According to r²SCAN, Ag₃Cu₄O₈ (space group P1̄, no. 2) has a ρ of 6.32 g cm⁻³, an E_coh of 3.58 eV per atom and a DOS(E_F) of 0.385 per eV per atom.
According to HSE06+D3, CoMoF7 (space group P-1) (remark: the magnetic order is undecided) has a net magnetic moment μ of 0.00 μB/atom.